InGaZnO₄ (P2/m), W incorporated on the Ga sublattice, Ga and Zn ordered in rows, charge +1, spin 1, about Cs symmetry, nucleus: In with 6 O at 2.14 to 2.23 Å, 3.69 Å from the atom with the most spin, mean of 2 alike by PBEsol on HSE06 geometries (remark: the isotropic part lacks core polarization) -> isotropic ¹¹⁵In hyperfine coupling a 139 MHz, axial ¹¹⁵In hyperfine coupling b (A∥ = a + 2b) 1.55 MHz
Si (Fd3̄m), substitutional Au on the Si site at a perfect 60° dislocation, Burgers vector 1/2⟨110⟩, line along ⟨110⟩, glide plane (111), core structure: glide set, with a 5/7 ring and its core atoms paired along the line, one defect per 15.4 Å of line by r2SCAN meta-GGA -> distance from Au to its nearest atom (at the core, charge 0) 2.39 Å, Löwdin charge of Au (at the core, charge 0) 0.68 e, Hirshfeld moment of Au (at the core, charge 0) 0.14 μB, distance of its best site from the core's centre (charge 0) 2.7 Å, excess Voronoi volume of its best site in the clean core (charge 0) -0.3 %
the reaction Ni(CH2CHCH2)2* → Ni(CH2CHCH2)* + CH2CHCH2* on Si-terminated NiSi2(111) precovered with 15.6 Ni per nm², 1.15 nm² cell by optB88-vdW//rev-vdW-DF2 (remark: the same calculation in rev-vdW-DF2 missed its lab check on clean surfaces' barriers; an earlier saddle may be higher; it binds differently on the clean surface; the top lies below the separated reactants or products) -> energy of the transition state less that on the clean surface, both relative to the gas 0.46 eV
o-HfO₂ (Pca2₁), Si incorporated on the Hf sublattice complexed with N incorporated on the O sublattice, charge 0, spin 1/2, on the O site with 3 Hf at a mean 2.10 Å, about C1 symmetry, nucleus: Hf with 6 O at 2.10 to 2.22 Å and 1 N at 2.24 Å, 2.24 Å from the atom with the most spin by HSE06 hybrid DFT (remark: this charge is never the stable one; the electron may be partly the host's own; the isotropic part lacks core polarization) -> isotropic ¹⁷⁷Hf hyperfine coupling a -21.4 MHz, axial ¹⁷⁷Hf hyperfine coupling b (A∥ = a + 2b) -0.67 MHz
clean TiN(100) slab, surface Ti atom (bonded to 5 N, and to C of the adsorbate; 0.1 Å below the adsorbate-free surface's top heavy atom) beside the adsorbed product of the step CCTBA → CO* + C11H10Co2O5* (CCTBA dissociates at its Co-C bond), coverage 0.86 per nm² by PBEsol ΔSCF on r²SCAN+rVV10 geometries (remark: its lab check passed, but had no case like this; its calibration, in a metal, may not carry over; the product may have lower forms) -> core-level Ti 2p3/2 binding energy (from the Fermi level, calibrated to one measured line) 454.65 eV
SiFI2 adsorbed on Ni/Si-terminated NiSi(010) (axes b < a < c) by r²SCAN+rVV10//rev-vdW-DF2 (remark: the same calculation in rev-vdW-DF2 missed its lab check) -> formation energy (against HF(g), SiH4(g), HI(g) and H2(g)) -4.27 eV
amorphous mixed oxide of indium, gallium and zinc in the atomic proportions 1:3:6, In atom (with a share of the trapped electrons; neighbours O at 2.12, 2.42 and 2.55 Å; H at 1.90 Å; nearest metal Ga at 2.74 Å; 1.69 Å from the defect) at an O vacancy with one H 2.4 Å away (charge -1; as H on metal; the missing O was bonded to 2 In, 1 Ga and 1 Zn; the metals nearest to the vacant site are In at 1.7 Å, Ga at 1.9 Å, Zn at 2.3 Å, In at 2.6 Å and Zn at 3.4 Å) by r²SCAN ΔSCF (remark: not checked against measurements; a learned potential made the glass; it may ionize in a larger cell; metals trap two of the electrons, and in HSE06 such forms are almost never as stable as charge +1; without the cell's charged background, about 0.2 eV higher per unit of positive charge) -> core-level In 3d binding-energy shift (relative to its element's mean in the defect-free film) -0.40 eV
clean (111) surface of iridium, O atom (in C2CoNO3; bonded to N) of reacted Co(CO)3(NO) (split into C2CoNO3 (on Ir) and CO (on Ir)), coverage 0.98 per nm² by PBEsol ΔSCF on r²SCAN+rVV10 geometries (remark: not checked against measurements; other products may be lower) -> core-level O 1s binding-energy shift (relative to O bonded to N in gaseous Co(CO)3(NO), after adding the adsorbate-free surface's work function) -3.30 eV
TiSi₂ (Cmcm), interstitial Be by r2SCAN meta-GGA -> Bader charge of Be 1.47 e, magnetic moment of Be 0 μB, relaxation volume 9.8 Å³, shortest Be-Si distance 2.08 Å, shortest Be-Ti distance 2.70 Å
F diffusion along the coincidence interface of Rh(111) with Al-terminated α-Al₂O₃(0001), matched at 3:1 surface cells, rotated by 30°, Al2O3 strained by -2.2% and -2.2% by r2SCAN meta-GGA (remark: this method missed its lab check; an idealized interface; the cell's two interfaces act on each other across the thin layer) -> activation energy including any defect formation (along [-101]) 2.13 eV, activation energy including any defect formation (along [1-21]) 2.13 eV
hydroxylated (1̄11) face of monoclinic-phase ZrO₂ bearing 4.5 bridging OH groups per square nanometer, C atom (bonded to H and 2 N; C-N 1.33 to 1.35 Å) of intact adsorbed 1,2,4-triazole, coverage 0.75 per nm² by r²SCAN+rVV10 -> bond length C-H 1.08 Å, height above the adsorbate-free surface's top heavy atom 1.8 Å
O vacancy near the interface of monoclinic HfO₂ with its (001) face on amorphous SiO₂, 2.5 Å into the monoclinic HfO2 from interface 1 by r2SCAN meta-GGA (remark: one site in one model; the same calculation in HSE06 missed its lab check) -> transition level above valence band of monoclinic HfO2 (+2/0) 2.78 eV, transition level above valence band of monoclinic HfO2 (0/-1) 4.26 eV
AlN, Hf incorporated on the Al sublattice complexed with Be incorporated on the Al sublattice, in its lowest form at each charge by DD-r²SCAN (remark: its two charges lie on unlike sites or axes; not checked against measurements) -> transition level above valence band (+1/0) 0.98 eV, pressure coefficient of the transition level's height above the valence band (+1/0) -20 meV/GPa, pressure coefficient of the transition level's depth below the conduction band (+1/0) 64 meV/GPa
rutile TiO₂, Ni incorporated on the Ti sublattice, net spin 0 μB at charge 0 and 1 μB at charge -1 by HISS (remark: the same atoms are lower as another defect; the spin is unsure; a lower electronic state was found; depends on the cell's size; from an extrapolated curve; such barriers missed their lab check, and real ones can be far lower) -> classical capture barrier from the configuration-coordinate curves (electron capture at charge 0) 1.32 eV
cleavage of iodine from surface-bound SiF₂I₂, with SiF₂I and I both staying adsorbed, on Mo₅Si₃(110) terminated by silicon by harmonic transition-state theory on RPBE//rev-vdW-DF2 (remark: the reactant is unbound in this method, so this means little) -> log10 of the forward rate constant in s⁻¹ (200 °C) 10.7, log10 of the forward rate constant in s⁻¹ (300 °C) 11.0, log10 of the forward rate constant in s⁻¹ (400 °C) 11.2
substitutional Mo on the Al sublattice at the Σ9 (221)/[11̄0] STGB in CsCl-type NiAl, one solute atom per 0.74 nm² by r2SCAN meta-GGA (remark: not checked against measurements; the cut leaves faces that lie above the crystal's plain ones) -> Rice-Wang change in the work of separation per solute atom (negative if embrittling) (solute at its most stable site on either fracture surface) 0.08 eV, change in the work of separation per area (solute at its most stable site on either fracture surface) 0.02 J/m², free-surface segregation energy from a substitutional site in bulk NiAl (negative if bound) (solute at its most stable site on either fracture surface) -0.84 eV